Within DFT (r2SCAN), L10 GaMn is found to have a density of states within about 0.2 eV of the Fermi energy of 0.487 states/eV per atom, an avg. Fermi velocity vF of 5.296 10⁵ m/s, a spin polarisation of the electronic states near the Fermi level of -23.30 % and a largest atomic spin magnetic moment of 2.962 μ_B.
Within PET-OMat-S (machine-learned potential), a neutral Pt-on-Bi antisite in HfPtBi (I4mm) (27-atom cell, from the pure elements) is found to have a formation enthalpy of -0.93 eV.
Within PBEsol0, Bi substituting for Te (BiTe) in zincblende HgTe (12.5% Bi) (remark: doubtful: the k-mesh, or the interpolation on it, may be too coarse) is found to have a calculated highest occupied to lowest unoccupied eigenvalue gap of 0.000 eV, a cell spin magnetic moment of 0.500 μ_B and a largest atomic spin magnetic moment of 0.130 μ_B.
Within PET-OMAD-S (machine-learned potential), the Al2GaSb3 (11-20) surface (P3m1, #156) (8.8 Å film) is found to have a surface energy of 0.58 J/m2.
Within WC, LaYAl2O6 (Imm2) is found to have a calculated widest gap in the density of states around EF of 4.041 eV and a calculated highest occupied to lowest unoccupied eigenvalue gap of 4.041 eV.
Ge substituting for Al (next to 3 P and 1 Sb) in In4Al2P3Sb3 (Cm) (16.7% Ge) was studied in TPSS, where its calculated widest gap in the density of states around EF equals 0.204 eV and its calculated highest occupied to lowest unoccupied eigenvalue gap equals 0.000 eV.
Within SCAN, the NaO2Sb (001) surface (C2/c, #15) (8.7 Å film) is found to have an EA of 2.64 eV.
A 2D slab of Ge2IN (Pmn21, #31) (1 layer) was studied in rev-vdW-DF2, where its cleavage energy equals 0.32 J/m2.
The (110) surface of Cd2SSe (P4/mmm) (11.1 Å film) was studied in DFT (LDA) (remark: doubtful), where its workfunction equals 5.34 eV.
Within DFT (PBEsol), the BrCo2P (11-20) surface (P-6m2, #187) (6.4 Å film) is found to have a calculated electronic band gap of 0.00 eV.
Neutral antisite Cu on the Al sublattice (CuAl) (next to 3 Ag and 9 Al) in Ag2Al3Cu (P3m1, #156) (24-atom cell) was studied in DFT (PBE), where its average outward breathing displacement of the defect's nearest neighbours equals -0.018 Å and its maximum host-atom displacement equals 0.043 Å.
A 2D slab of HfSe2Te2Zr (Pm, #6) (1 layer) was studied in PBE+D3(BJ), where its cleavage energy equals 0.47 J/m2.